Within DFT-HSE06, Ac1 Cs1 S2 [R-3m, No. 166] is found to have a theoretical electronic band gap of 3.59 eV.